## ordered Ba₀.₅Sr₀.₅ZnOS(010) (Amm2), 7.7 Å thick film
HSEsol results
E_vac − E_CBM: 2.15 eV

## MgZn₂O₃(010) (Imm2), 19.6 Å thick film
PBE+D3 results
E_vac − E_CBM: 4.58 eV

## InAlSbBi (R3m), (11-20) surface, 9.2 Å film
SCAN results
E_vac − E_CBM: 3.96 eV

## Janus SnSSe (P3m1), two-dimensional (2D) nanosheet, thickness of 5 layers
PBE0@PBE results
remark: doubtful
E_vac − E_CBM: 5.70 eV

## LaLuO₃(010) (P2₁/m), 5.6 Å thick film
DFT (PBE) results
E_vac − E_CBM: 1.44 eV

## Al₃P₂As(11-20) (P3m1), 3.9 Å thick film
RPBE+D3 results
E_vac − E_CBM: 3.63 eV

## ZnS, (10-10) film, about 13 Å thick, with Te for the outermost S
DFT (PBEsol) results
E_vac − E_CBM: 3.76 eV

## ordered W₀.₅Mo₀.₅S₂, two-dimensional (2D) nanosheet, +2% in-plane biaxial strain
vdW-DF2 results
E_vac − E_CBM: 4.79 eV

## zincblende CdTe(110) (F-43m), 11.5 Å thick film
DFT (PBEsol) results
E_vac − E_CBM: 3.93 eV
experimental value: CdTe (cubic, F-43m): electron affinity 4.28 eV

## TeSe(100) (C2), 16.7 Å thick film
DFT (PBEsol) results
E_vac − E_CBM: 4.97 eV

## InGa3P4 (P3m1), (11-20) surface, 7.9 Å film
DFT (PBE) results
E_vac − E_CBM: 3.77 eV

## CuPt-ordered InSb₀.₅As₀.₅(11-20) (R3m), 8.9 Å thick film
DFT-LDA results
E_vac − E_CBM: 4.27 eV

## ordered YGa₀.₅In₀.₅N₂(11-20) (R-3m), 8.4 Å thick film
r2SCAN meta-GGA results
E_vac − E_CBM: 2.74 eV

## BiNbS₂Se₂ (Pm), two-dimensional (2D) nanosheet, thickness of 2 layers
DFT-LDA results
remark: doubtful
E_vac − E_CBM: 5.56 eV

## ordered GaP₀.₂As₀.₄Sb₀.₄(11-20) (R3m), 8.2 Å thick film
DFT (PBEsol) results
E_vac − E_CBM: 4.05 eV

## SrCaSbI(110) (P4/mmm), 9.9 Å thick film
PBE+D4 results
E_vac − E_CBM: 3.06 eV